Calculated properties

At the binary-encounter-Bethe (BEB) theory on G0W0 levels//ωB97X-D3(BJ) level, gaseous BCl2(iPr-amd) (name: dichloro(N,N'-diisopropylacetamidinato)borane) (remark: not checked against measurements) shows an electron energy at the peak of the ionisation cross section of 72 eV. According to binary-encounter-Bethe (BEB) theory on G0W0 levels//ωB97X-D3(BJ), gaseous Si(O)Me2 (name: dimethyloxosilicon) (remark: not checked against measurements) has an electron energy at the peak of the ionisation cross section of 75 eV. At the binary-encounter-Bethe (BEB) theory on G0W0 levels//ωB97X-D3(BJ) level, gaseous GaMe3(thf) (name: trimethyl(tetrahydrofuran)gallium) (remark: not checked against measurements) shows an electron energy at the peak of the ionisation cross section of 75 eV. At the binary-encounter-Bethe (BEB) theory on G0W0 levels//ωB97X-D3(BJ) level, gaseous SiMe2(NCO) (name: (isocyanato)dimethylsilicon) (remark: not checked against measurements) shows an electron energy at the peak of the ionisation cross section of 75 eV. At the binary-encounter-Bethe (BEB) theory on G0W0 levels//ωB97X-D3(BJ) level, gaseous InBr3(SMe2) (name: tribromo(dimethyl sulfide)indium) (remark: not checked against measurements) shows an electron energy at the peak of the ionisation cross section of 65 eV. At the binary-encounter-Bethe (BEB) theory on G0W0 levels//ωB97X-D3(BJ) level, gaseous SiH2(NHtBu) (name: (tert-butylamido)dihydridosilicon) (remark: not checked against measurements) shows an electron energy at the peak of the ionisation cross section of 70 eV. According to binary-encounter-Bethe (BEB) theory on G0W0 levels//ωB97X-D3(BJ), gaseous SiMeBr3 (name: tribromo(methyl)silane) (remark: not checked against measurements) has an electron energy at the peak of the ionisation cross section of 62 eV. At the binary-encounter-Bethe (BEB) theory on G0W0 levels//ωB97X-D3(BJ) level, gaseous CH2SiH3 (name: silylmethyl radical) (remark: not checked against measurements) shows an electron energy at the peak of the ionisation cross section of 64 eV. According to binary-encounter-Bethe (BEB) theory on G0W0 levels//ωB97X-D3(BJ), gaseous Ge(O)Me (name: methyloxogermanium) (remark: not checked against measurements) has an electron energy at the peak of the ionisation cross section of 72 eV. At the binary-encounter-Bethe (BEB) theory on G0W0 levels//ωB97X-D3(BJ) level, gaseous InMe3(SMe2) (name: (dimethyl sulfide)trimethylindium) (remark: not checked against measurements) shows an electron energy at the peak of the ionisation cross section of 70 eV. According to binary-encounter-Bethe (BEB) theory on G0W0 levels//ωB97X-D3(BJ), gaseous InMe3(py) (name: trimethyl(pyridine)indium) (remark: not checked against measurements) has an electron energy at the peak of the ionisation cross section of 72 eV. According to binary-encounter-Bethe (BEB) theory on G0W0 levels//ωB97X-D3(BJ), gaseous AlH(nPr) (name: hydrido(propyl)aluminium) (remark: not checked against measurements) has an electron energy at the peak of the ionisation cross section of 64 eV.